Computed values

We ran r2SCAN meta-GGA on LaPb2TaO6 in C2/m (+1.2% biaxial strain in the (001) plane) and found that its lattice constant a is 10.19 Å, its lattice constant b is 5.974 Å, its lattice constant c is 6.208 Å, its density is 8.813 g/cm³, its mean distance to the nearest neighbour is 2.139 Å and its shortest distance from Ta to its first shell of neighbours is 1.978 Å.